{"compound": "amorphous gallium zinc oxide with an atomic Ga:Zn ratio of 1:1", "system": "O atom (bonded to 3 Ga; 3.09 Å from the defect) at interstitial H (charge +1; as a hydroxyl; nearest metals Ga at 2.4 Å, Ga at 2.4 Å, Ga at 2.9 Å, Ga at 3.1 Å and Ga at 3.7 Å)", "method": "r2SCAN", "remark": "not checked against measurements; a learned potential made the glass; without the cell's charged background, about 0.2 eV higher per unit of positive charge; with the core hole its sign may differ", "initial-state O 1s core-level binding energy shift relative to the O average in the defect-free film [eV]": 0.78, "O 1s binding energy shift in the initial-state approximation, relative to the same atom without the defect [eV]": 0.00}
{"compound": "amorphous InGaZnO_x (In/Ga/Zn molar ratio 1/2/1)", "system": "O atom (bonded to 1 Ga and 2 Zn; 2.57 Å from the defect) at interstitial H (charge +1; as a hydroxyl; nearest metals Ga at 2.4 Å, Ga at 2.4 Å, Zn at 2.4 Å, Ga at 2.7 Å and Zn at 2.8 Å)", "method": "r2SCAN", "remark": "not checked against measurements; a learned potential made the glass; without the cell's charged background, about 0.2 eV higher per unit of positive charge; with the core hole its sign may differ", "initial-state O 1s core-level binding energy shift relative to the O average in the defect-free film [eV]": 0.04, "O 1s binding energy shift in the initial-state approximation, relative to the same atom without the defect [eV]": 0.17}
{"compound": "amorphous Ga2O3", "system": "O atom (bonded to 3 Ga; 3.80 Å from the defect) at an O vacancy holding one H (charge +1; as H on metal; the missing O was bonded to 3 Ga; nearest metals Ga at 1.7 Å, Ga at 2.5 Å, Ga at 2.6 Å, Ga at 3.6 Å and Ga at 3.6 Å)", "method": "r2SCAN", "remark": "not checked against measurements; a learned potential made the glass; includes a lasting rearrangement of the glass; without the cell's charged background, about 0.2 eV higher per unit of positive charge; with the core hole its sign may differ", "initial-state O 1s core-level binding energy shift relative to the O average in the defect-free film [eV]": 0.11, "O 1s binding energy shift in the initial-state approximation, relative to the same atom without the defect [eV]": -0.07}
{"compound": "amorphous In-Ga-Zn oxide (In:Ga:Zn = 3:1:2)", "system": "O atom (bonded to 1 In and 2 Zn; to 1 In and 4 Zn without the defect; 2.96 Å from the defect) at an O vacancy (charge +2; the missing O was bonded to 2 In, 1 Ga and 1 Zn; nearest metals In at 2.1 Å, In at 2.3 Å, Ga at 2.4 Å, Zn at 2.9 Å and Ga at 3.3 Å)", "method": "r2SCAN", "remark": "not checked against measurements; a learned potential made the glass; includes a lasting rearrangement of the glass; without the cell's charged background, about 0.2 eV higher per unit of positive charge; with the core hole its sign may differ", "initial-state O 1s core-level binding energy shift relative to the O average in the defect-free film [eV]": -0.17, "O 1s binding energy shift in the initial-state approximation, relative to the same atom without the defect [eV]": -0.10}
{"compound": "amorphous InGaZnO_x (In/Ga/Zn molar ratio 5/1/6)", "system": "O atom (bonded to 4 In; to 3 In without the defect; 2.58 Å from the defect) at an O vacancy holding one H (charge -1; as H on metal; the missing O was bonded to 2 In and 2 Zn; nearest metals Zn at 1.9 Å, In at 2.1 Å, In at 2.1 Å, Zn at 2.5 Å and In at 3.2 Å)", "method": "r2SCAN", "remark": "not checked against measurements; a learned potential made the glass; it may ionize in a larger cell; metals trap two of the electrons, and in HSE06 such forms are almost never as stable as charge +1; without the cell's charged background, about 0.2 eV higher per unit of positive charge; with the core hole its sign may differ", "initial-state O 1s core-level binding energy shift relative to the O average in the defect-free film [eV]": 0.24, "O 1s binding energy shift in the initial-state approximation, relative to the same atom without the defect [eV]": 0.47}
{"compound": "melt-quenched amorphous InGaZnO4 (quench rate 3 K/ps)", "system": "O atom (bonded to 2 In and 2 Zn; 3.89 Å from the defect) at interstitial H (charge +1; as a hydroxyl; nearest metals Ga at 2.3 Å, In at 2.5 Å, In at 2.8 Å, In at 3.1 Å and Zn at 3.2 Å)", "method": "r2SCAN", "remark": "not checked against measurements; a learned potential made the glass; without the cell's charged background, about 0.2 eV higher per unit of positive charge; with the core hole its sign may differ", "initial-state O 1s core-level binding energy shift relative to the O average in the defect-free film [eV]": -0.03, "O 1s binding energy shift in the initial-state approximation, relative to the same atom without the defect [eV]": 0.17}
{"compound": "amorphous In-Ga-Zn oxide (In:Ga:Zn = 3:1:1)", "system": "O atom (bonded to 2 In, 1 Ga and 1 Zn; 2.37 Å from the defect) at interstitial H (charge +1; as a hydroxyl; nearest metals In at 2.5 Å, In at 2.8 Å, In at 2.9 Å, In at 3.1 Å and In at 3.1 Å)", "method": "r2SCAN", "remark": "not checked against measurements; a learned potential made the glass; without the cell's charged background, about 0.2 eV higher per unit of positive charge; with the core hole its sign may differ", "initial-state O 1s core-level binding energy shift relative to the O average in the defect-free film [eV]": 0.55, "O 1s binding energy shift in the initial-state approximation, relative to the same atom without the defect [eV]": 0.52}
{"compound": "amorphous InGaZnO_x (In/Ga/Zn molar ratio 2/2/1)", "system": "O atom (bonded to 1 In and 2 Ga; to 2 In and 1 Ga without the defect; 3.07 Å from the defect) at interstitial H (charge -1; as a hydroxyl; nearest metals Ga at 2.5 Å, In at 2.7 Å, Ga at 3.2 Å, In at 3.2 Å and Ga at 3.5 Å)", "method": "r2SCAN", "remark": "not checked against measurements; a learned potential made the glass; it may ionize in a larger cell; metals trap two of the electrons, and in HSE06 such forms are almost never as stable as charge +1; includes a lasting rearrangement of the glass; without the cell's charged background, about 0.2 eV higher per unit of positive charge; with the core hole its sign may differ", "initial-state O 1s core-level binding energy shift relative to the O average in the defect-free film [eV]": 0.05, "O 1s binding energy shift in the initial-state approximation, relative to the same atom without the defect [eV]": 0.46}
{"compound": "amorphous InGaZnO_x (In/Ga/Zn molar ratio 1/3/6)", "system": "O atom (bonded to 1 Ga and 3 Zn; 3.91 Å from the defect) at interstitial H (charge -1; as a hydroxyl; nearest metals Ga at 2.3 Å, Zn at 2.4 Å, Zn at 2.7 Å, Zn at 2.8 Å and In at 3.0 Å)", "method": "r2SCAN", "remark": "not checked against measurements; a learned potential made the glass; metals trap two of the electrons, and in HSE06 such forms are almost never as stable as charge +1; without the cell's charged background, about 0.2 eV higher per unit of positive charge; with the core hole its sign may differ", "initial-state O 1s core-level binding energy shift relative to the O average in the defect-free film [eV]": 0.12, "O 1s binding energy shift in the initial-state approximation, relative to the same atom without the defect [eV]": 0.31}
{"compound": "amorphous InGaZnO_x (In/Ga/Zn molar ratio 4/1/1)", "system": "O atom (bonded to 2 In and 1 Ga; 2.92 Å from the defect) at interstitial H (charge -1; as a hydroxyl; nearest metals Zn at 2.3 Å, Ga at 2.5 Å, In at 2.5 Å, Zn at 2.7 Å and Ga at 2.8 Å)", "method": "r2SCAN", "remark": "not checked against measurements; a learned potential made the glass; it may ionize in a larger cell; metals trap two of the electrons, and in HSE06 such forms are almost never as stable as charge +1; without the cell's charged background, about 0.2 eV higher per unit of positive charge; with the core hole its sign may differ", "initial-state O 1s core-level binding energy shift relative to the O average in the defect-free film [eV]": -0.19, "O 1s binding energy shift in the initial-state approximation, relative to the same atom without the defect [eV]": -0.04}
{"compound": "amorphous InGaZnO_x (In/Ga/Zn molar ratio 1/1/2)", "system": "O atom (bonded to 1 Ga and 3 Zn; 3.43 Å from the defect) at an O vacancy (charge 0; the missing O was bonded to 1 In, 1 Ga and 2 Zn; nearest metals Ga at 1.7 Å, Zn at 1.7 Å, In at 1.8 Å, Zn at 2.3 Å and In at 3.4 Å)", "method": "r2SCAN", "remark": "not checked against measurements; a learned potential made the glass; with the core hole its sign may differ", "initial-state O 1s core-level binding energy shift relative to the O average in the defect-free film [eV]": 0.05, "O 1s binding energy shift in the initial-state approximation, relative to the same atom without the defect [eV]": -0.13}
{"compound": "amorphous In2O3", "system": "O atom (bonded to 3 In; 3.71 Å from the defect) at interstitial H (charge +1; as a hydroxyl; nearest metals In at 2.7 Å, In at 2.7 Å, In at 2.7 Å, In at 2.8 Å and In at 2.9 Å)", "method": "r2SCAN", "remark": "not checked against measurements; a learned potential made the glass; without the cell's charged background, about 0.2 eV higher per unit of positive charge; with the core hole its sign may differ", "initial-state O 1s core-level binding energy shift relative to the O average in the defect-free film [eV]": 0.02, "O 1s binding energy shift in the initial-state approximation, relative to the same atom without the defect [eV]": 0.01}
{"compound": "amorphous indium zinc oxide with an atomic In:Zn ratio of 1:3", "system": "O atom (bonded to 2 In and 2 Zn; 3.12 Å from the defect) at an O vacancy holding one H (charge -1; as H on metal; the missing O was bonded to 1 In and 3 Zn; nearest metals Zn at 1.5 Å, Zn at 1.8 Å, In at 2.0 Å, Zn at 2.5 Å and Zn at 3.1 Å)", "method": "r2SCAN", "remark": "not checked against measurements; a learned potential made the glass; it may ionize in a larger cell; metals trap two of the electrons, and in HSE06 such forms are almost never as stable as charge +1; without the cell's charged background, about 0.2 eV higher per unit of positive charge; with the core hole its sign may differ", "initial-state O 1s core-level binding energy shift relative to the O average in the defect-free film [eV]": -0.19, "O 1s binding energy shift in the initial-state approximation, relative to the same atom without the defect [eV]": -0.07}
{"compound": "amorphous InGaZnO_x (In/Ga/Zn molar ratio 10/1/1)", "system": "O atom (bonded to 3 In and 1 Zn; 2.86 Å from the defect) at an O vacancy holding one H (charge -1; as H on metal; the missing O was bonded to 3 In and 1 Zn; nearest metals In at 1.7 Å, In at 2.0 Å, In at 2.3 Å, In at 3.5 Å and In at 3.9 Å)", "method": "r2SCAN", "remark": "not checked against measurements; a learned potential made the glass; it may ionize in a larger cell; metals trap two of the electrons, and in HSE06 such forms are almost never as stable as charge +1; without the cell's charged background, about 0.2 eV higher per unit of positive charge; with the core hole its sign may differ", "initial-state O 1s core-level binding energy shift relative to the O average in the defect-free film [eV]": -0.13, "O 1s binding energy shift in the initial-state approximation, relative to the same atom without the defect [eV]": 0.08}
{"compound": "amorphous InGaZnO_x (In/Ga/Zn molar ratio 5/1/3)", "system": "O atom (bonded to 2 In and 2 Zn; 3.07 Å from the defect) at an O vacancy (charge 0; the missing O was bonded to 3 In; nearest metals In at 2.0 Å, Zn at 2.2 Å, In at 2.4 Å, In at 2.5 Å and In at 2.9 Å)", "method": "r2SCAN", "remark": "not checked against measurements; a learned potential made the glass; the structure isn't a minimum in HSE06; it may ionize in a larger cell; with the core hole its sign may differ", "initial-state O 1s core-level binding energy shift relative to the O average in the defect-free film [eV]": -0.10, "O 1s binding energy shift in the initial-state approximation, relative to the same atom without the defect [eV]": -0.14}
{"compound": "amorphous InGaZnO_x (In/Ga/Zn molar ratio 1/3/2)", "system": "O atom (bonded to 1 In, 1 Ga and 1 Zn; 3.28 Å from the defect) at an O vacancy holding two H (charge +2; as one H on metal and a hydroxyl; the missing O was bonded to 2 Ga and 1 Zn; nearest metals Ga at 1.9 Å, Ga at 2.0 Å, Zn at 2.9 Å, Ga at 3.3 Å and Ga at 3.3 Å)", "method": "r2SCAN", "remark": "not checked against measurements; a learned potential made the glass; without the cell's charged background, about 0.2 eV higher per unit of positive charge; with the core hole its sign may differ", "initial-state O 1s core-level binding energy shift relative to the O average in the defect-free film [eV]": 0.01, "O 1s binding energy shift in the initial-state approximation, relative to the same atom without the defect [eV]": 0.62}
{"compound": "amorphous In-Ga-Zn oxide (In:Ga:Zn = 1:4:1)", "system": "O atom (bonded to 2 In and 1 Ga; 2.98 Å from the defect) at interstitial H (charge -1; as H on metal; nearest metals Ga at 1.6 Å, Ga at 2.9 Å, Ga at 3.1 Å, In at 3.2 Å and In at 3.2 Å)", "method": "r2SCAN", "remark": "not checked against measurements; a learned potential made the glass; usually not the lowest form at this charge; includes a lasting rearrangement of the glass; without the cell's charged background, about 0.2 eV higher per unit of positive charge; with the core hole its sign may differ", "initial-state O 1s core-level binding energy shift relative to the O average in the defect-free film [eV]": -0.29, "O 1s binding energy shift in the initial-state approximation, relative to the same atom without the defect [eV]": 0.24}
{"compound": "amorphous indium gallium oxide with an atomic In:Ga ratio of 2:1", "system": "O atom (bonded to 3 In; 3.09 Å from the defect) at an O vacancy (charge 0; the missing O was bonded to 1 In and 2 Ga; nearest metals Ga at 2.0 Å, In at 2.1 Å, Ga at 2.3 Å, In at 2.4 Å and In at 3.2 Å)", "method": "r2SCAN", "remark": "not checked against measurements; a learned potential made the glass; with the core hole its sign may differ", "initial-state O 1s core-level binding energy shift relative to the O average in the defect-free film [eV]": -0.05, "O 1s binding energy shift in the initial-state approximation, relative to the same atom without the defect [eV]": 0.10}
{"compound": "amorphous InGaZnO_x (In/Ga/Zn molar ratio 2/1/2)", "system": "O atom (bonded to 2 In, 1 Ga and 1 Zn; 3.97 Å from the defect) at interstitial H (charge -1; as H on metal; nearest metals Ga at 1.7 Å, Ga at 1.8 Å, In at 2.7 Å, Zn at 3.0 Å and Ga at 3.3 Å)", "method": "r2SCAN", "remark": "not checked against measurements; a learned potential made the glass; usually not the lowest form at this charge; without the cell's charged background, about 0.2 eV higher per unit of positive charge; with the core hole its sign may differ", "initial-state O 1s core-level binding energy shift relative to the O average in the defect-free film [eV]": 0.31, "O 1s binding energy shift in the initial-state approximation, relative to the same atom without the defect [eV]": 0.07}
{"compound": "amorphous gallium zinc oxide with an atomic Ga:Zn ratio of 1:2", "system": "O atom (neighbours Zn at 1.87 Å (which has 4 O), Zn at 1.88 Å (4 O), Zn at 1.93 Å (4 O); 2.84 Å from the defect) at an O vacancy holding one H (charge -1; as H on metal; the missing O was bonded to 4 Zn; nearest metals Zn at 1.6 Å, Zn at 1.8 Å, Zn at 1.9 Å, Zn at 2.1 Å and Zn at 2.9 Å)", "method": "r2SCAN", "remark": "not checked against measurements; a learned potential made the glass; it may ionize in a larger cell; metals trap two of the electrons, and in HSE06 such forms are almost never as stable as charge +1; without the cell's charged background, about 0.2 eV higher per unit of positive charge; with the core hole its sign may differ", "initial-state O 1s core-level binding energy shift relative to the O average in the defect-free film [eV]": -0.78, "O 1s binding energy shift in the initial-state approximation, relative to the same atom without the defect [eV]": -0.95}
{"compound": "amorphous indium zinc oxide with an atomic In:Zn ratio of 5:1", "system": "O atom (bonded to 3 In and 1 Zn; 2.61 Å from the defect) at an O vacancy holding two H (charge 0; as two H on metals; the missing O was bonded to 4 In and 1 Zn; nearest metals Zn at 1.7 Å, In at 2.4 Å, In at 2.6 Å, In at 2.7 Å and In at 2.7 Å)", "method": "r2SCAN", "remark": "not checked against measurements; a learned potential made the glass; with the core hole its sign may differ", "initial-state O 1s core-level binding energy shift relative to the O average in the defect-free film [eV]": -0.25, "O 1s binding energy shift in the initial-state approximation, relative to the same atom without the defect [eV]": 0.09}
{"compound": "amorphous InGaZnO_x (In/Ga/Zn molar ratio 2/1/1)", "system": "O atom (bonded to 1 In, 1 Ga and 1 Zn; to 2 In, 1 Ga and 1 Zn without the defect; 3.42 Å from the defect) at an O vacancy holding one H (charge -1; as H on metal; the missing O was bonded to 1 In, 1 Ga and 1 Zn; nearest metals In at 2.2 Å, In at 2.6 Å, Ga at 3.3 Å, Zn at 3.6 Å and Ga at 3.8 Å)", "method": "r2SCAN", "remark": "not checked against measurements; a learned potential made the glass; it may ionize in a larger cell; metals trap two of the electrons, and in HSE06 such forms are almost never as stable as charge +1; includes a lasting rearrangement of the glass; without the cell's charged background, about 0.2 eV higher per unit of positive charge; with the core hole its sign may differ", "initial-state O 1s core-level binding energy shift relative to the O average in the defect-free film [eV]": -0.77, "O 1s binding energy shift in the initial-state approximation, relative to the same atom without the defect [eV]": -0.54}
{"compound": "amorphous gallium zinc oxide with an atomic Ga:Zn ratio of 5:1", "system": "O atom (bonded to 3 Ga; 3.59 Å from the defect) at an O vacancy holding one H (charge +1; as H on metal; the missing O was bonded to 3 Ga; nearest metals Ga at 1.8 Å, Ga at 2.0 Å, Ga at 2.0 Å, Zn at 3.2 Å and Ga at 3.4 Å)", "method": "r2SCAN", "remark": "not checked against measurements; a learned potential made the glass; includes a lasting rearrangement of the glass; without the cell's charged background, about 0.2 eV higher per unit of positive charge; with the core hole its sign may differ", "initial-state O 1s core-level binding energy shift relative to the O average in the defect-free film [eV]": 0.82, "O 1s binding energy shift in the initial-state approximation, relative to the same atom without the defect [eV]": 0.54}
{"compound": "amorphous InGaZnO_x (In/Ga/Zn molar ratio 1/1/4)", "system": "O atom (bonded to 4 Zn; 3.40 Å from the defect) at an O vacancy (charge +2; the missing O was bonded to 1 In, 1 Ga and 2 Zn; nearest metals Zn at 1.7 Å, Zn at 2.1 Å, Ga at 2.3 Å, In at 2.7 Å and Zn at 3.1 Å)", "method": "r2SCAN", "remark": "not checked against measurements; a learned potential made the glass; without the cell's charged background, about 0.2 eV higher per unit of positive charge; with the core hole its sign may differ", "initial-state O 1s core-level binding energy shift relative to the O average in the defect-free film [eV]": 0.39, "O 1s binding energy shift in the initial-state approximation, relative to the same atom without the defect [eV]": 0.74}